compound	space group	method	result
InPd<sub>4</sub>Sr<sub>2</sub>As<sub>3</sub>	P-4m2, tetragonal	DFT-r2SCAN	occupied As 4s band centre relative to E<sub>F</sub> -11.35 eV; 4p orbital population per As atom (occupied states) 3.8; occupied As 4p band centre relative to E<sub>F</sub> -3.51 eV
IrCa<sub>2</sub>O<sub>4</sub>	P-62m, hexagonal	DFT-HSE06	max. abs. magnetic moment per Ir atom (within atomic spheres) 0.51 μB
IrNiCoV	Pmmm, orthorhombic	DFT-r2SCAN	V spin moment magnitude (with SOC) 0.84 μB; Co spin moment magnitude (with SOC) 1.47 μB; Ni spin moment magnitude (with SOC) 0.21 μB; Ir spin moment magnitude (with SOC) 0.23 μB; net spin moment with SOC 0.84 μB per formula unit
Pa<sub>2</sub>La<sub>2</sub>O<sub>7</sub>	Fd-3m, cubic	DFT-r2SCAN	splitting of the top two valence bands 0.53 eV